Simulation summary

Au3O4P in P-43m, No. 215 was studied in GGA-PBEsol (remark: doubtful: two programs disagree under PBEsol), where its energy of formation equals -0.5 eV per atom.
Within SevenNet-0 (machine-learned potential), GaKOSe in Pmm2, No. 25 is found to have an energy of formation of -1.2 eV per atom.
Within vdW-DF3-opt1, the yttrium tungsten nitride YWN3 in R3c, No. 161 is found to have an energy of formation of -1.3 eV per atom.
Mg3Pt3Zn2 intermetallic in Immm, No. 71 was studied in MS1 (remark: doubtful: it includes the strain energy of another functional's geometry), where its energy of formation equals -0.7 eV per atom.
Within r²SCAN, KIn3As2Se2 in P-4m2 is found to have an energy of formation of -0.7 eV per atom.
VMo3SSe7 in P3m1 was studied in rVV10, where its energy of formation equals -0.6 eV per atom.
Within SevenNet-0 (machine-learned potential), Co3Ag4Cu5 intermetallic in P3m1, No. 156 is found to have an energy of formation of 0.2 eV per atom.
Within N12, Bi3CuSe7Si in P6_3, No. 173 (remark: doubtful: it includes the strain energy of another functional's geometry) is found to have an energy of formation of -0.3 eV per atom.
Within PET-MAD-S 1.6 (machine-learned potential), wurtzite CGe in P6_3mc, No. 186 is found to have an energy of formation of 0.4 eV per atom.
BiP2Sc3 in P6_3/mmc, No. 194 was studied in rSCAN (remark: doubtful: it includes the strain energy of another functional's geometry), where its energy of formation equals -1.4 eV per atom.
Within OFR2, L12 TaIr3 in Pm-3m is found to have an energy of formation of -0.7 eV per atom.
HfTiIn4Al6 in I-42m was studied in PET-MAD-S 1.6 (machine-learned potential), where its energy of formation equals -0.1 eV per atom.
the rubidium rhenium fluoride Rb2ReF6 in P-3m1, No. 164 was studied in SevenNet-0+D3(BJ) (machine-learned potential), where its energy of formation equals -2.5 eV per atom.
the cadmium strontium oxide CdSr2O3 in C2/m, No. 12 was studied in HSE, where its energy of formation equals -2.2 eV per atom.
RuNiPtGa intermetallic in F-43m, No. 216 was studied in MACE-MPA-0 (machine-learned potential), where its energy of formation equals -0.1 eV per atom.
the cadmium gallium tin arsenide CdGa2SnAs4 in I-42m, No. 121 was studied in PET-OMat-S+D3(BJ) (machine-learned potential), where its energy of formation equals -0.2 eV per atom.
the magnesium tin oxide Mg2SnO4 in Cmc2_1, No. 36 was studied in r²SCAN, where its energy of formation equals -2.5 eV per atom.
Within PET-OMAD-S+D3(BJ) (machine-learned potential), the cadmium indium sulfide CdIn2S4 in R3m, No. 160 is found to have an energy of formation of -0.6 eV per atom.
the indium tantalum oxide InTaO4 in C2, No. 5 was studied in GGA-PBEsol, where its energy of formation equals -2.4 eV per atom.
Within r²SCAN+rVV10, Cr2CdC in R3m is found to have an energy of formation of 0.1 eV per atom.
ordered Pb2MgSe2.5Te0.5 in P-3m1, No. 164 was studied in GGA-PBEsol, where its energy of formation equals -0.7 eV per atom.
ZnScBi intermetallic in P4/nmm, No. 129 was studied in r²SCAN, where its energy of formation equals -0.4 eV per atom.
Within GGA-PBEsol, the barium calcium ruthenium selenide Ba2CaRuSe6 in I4/m, No. 87 is found to have an energy of formation of -1.1 eV per atom.
the iron cobalt boride FeCo2B in Pnma, No. 62 was studied in PET-OMat-S (machine-learned potential), where its energy of formation equals -0.2 eV per atom.